Computed values

Q: What does r2SCAN give for Na3Cr3SnS8 in No. 166?
A: The distance to the convex hull is 3 meV per atom, the cohesion energy is 3.83 eV/atom, the calculated density is 3.41 g/cm³ and the formation energy per atom including spin-orbit coupling is -1.124 eV/atom.

Q: What does r2SCAN give for ScZr2As2 in No. 127?
A: The interband contribution to ε2 at 0.5 eV is 31, the interband contribution to ε2 at 0.75 eV is 36, the interband contribution to ε2 at 1 eV is 34, the interband contribution to ε2 at 1.25 eV is 27, the interband contribution to ε2 at 1.5 eV is 23 and the interband contribution to ε2 at 2 eV is 17.

Task: estimate the r2SCAN+U result for Cu5Mn2O10 in P-1.
Answer: principal component of the electric field gradient at the manganese site 1.95 ×10²¹ V/m², ηQ(Mn) 0.03, Mn NQCC (absolute value) 15.6 MHz and maximum manganese nuclear quadrupole resonance (NQR) frequency 4.67 MHz

Task: estimate the r2SCAN result for Li2RhAl in No. 216.
Answer: plasma energy ħω_p 6.77 eV, Fermi velocity vF (rms) 8.77 ×10⁵ m/s and electrical resistivity times electron MFP 9.54 ×10⁻¹⁶ Ω m²